formula & symmetry & method & result \\
\hline
Zr2I5Cl & Amm2 & r²SCAN+rVV10 & electron effective mass for density of states calculations 1.3 m_0; effective DOS N$_{c}$ (T = 300 K) 3.7e+19 cm^-3; gap to the next-higher conduction band 0.38 eV; hole effective mass m$_{h}$* 0.40 m_0; m$_{h}$* (DOS) 2.6 m_0; effective density of states for holes at T = 300 K 1.1e+20 cm^-3 \\
C9H7FeO4 & P-1 & r²SCAN+rVV10 & electron effective mass for density of states calculations 10 m_0; effective DOS N$_{c}$ (T = 300 K) 8.3e+20 cm^-3; gap to the next-higher conduction band 0.56 eV; hole effective mass m$_{h}$* 19 m_0; m$_{h}$* (DOS) 12 m_0; effective density of states for holes at T = 300 K 1e+21 cm^-3 \\
LaPdSb & F-43m & r²SCAN+rVV10 & electron effective mass for density of states calculations 2.7 m_0; effective DOS N$_{c}$ (T = 300 K) 1.1e+20 cm^-3; gap to the next-higher conduction band 1.86 eV; hole effective mass m$_{h}$* 0.25 m_0; m$_{h}$* (DOS) 0.65 m_0; effective density of states for holes at T = 300 K 1.3e+19 cm^-3 \\
trigonal AcScTeO$_{6}$ & P312 & r2SCAN & electron effective mass for density of states calculations 0.55 m_0; effective DOS N$_{c}$ (T = 300 K) 1e+19 cm^-3; gap to the next-higher conduction band 2.44 eV; hole effective mass m$_{h}$* 5.2 m_0; m$_{h}$* (DOS) 4.8 m_0; effective density of states for holes at T = 300 K 2.7e+20 cm^-3 \\
rhombohedral CsPbAs & R3m & r²SCAN+rVV10 & electron effective mass for density of states calculations 0.50 m_0; effective DOS N$_{c}$ (T = 300 K) 9e+18 cm^-3; gap to the next-higher conduction band 1.42 eV; hole effective mass m$_{h}$* 0.44 m_0; m$_{h}$* (DOS) 1.5 m_0; effective density of states for holes at T = 300 K 4.6e+19 cm^-3 \\
rhombohedral AgCuF$_{6}$ & R$\bar{3}$ & r2SCAN & electron effective mass for density of states calculations 7.7 m_0; effective DOS N$_{c}$ (T = 300 K) 5.3e+20 cm^-3; energy separation to the next conduction band of the same spin 0.00 eV; opposite-spin CB edge relative to the overall CB minimum 0.28 eV; hole effective mass m$_{h}$* 2.2 m_0; m$_{h}$* (DOS) 3.7 m_0 \\
FrHBrCl & Pm & r²SCAN+rVV10 & electron effective mass for density of states calculations 0.43 m_0; effective DOS N$_{c}$ (T = 300 K) 7.1e+18 cm^-3; gap to the next-higher conduction band 0.87 eV; hole effective mass m$_{h}$* 2.7 m_0; m$_{h}$* (DOS) 14 m_0; effective density of states for holes at T = 300 K 1.3e+21 cm^-3 \\
trigonal Y$_{4}$Bi$_{2}$S$_{9}$ & P$\bar{3}$c1 & r²SCAN+rVV10 & electron effective mass for density of states calculations 4.3 m_0; effective DOS N$_{c}$ (T = 300 K) 2.2e+20 cm^-3; gap to the next-higher conduction band 0.00 eV; hole effective mass m$_{h}$* 0.75 m_0; m$_{h}$* (DOS) 0.68 m_0; effective density of states for holes at T = 300 K 1.4e+19 cm^-3 \\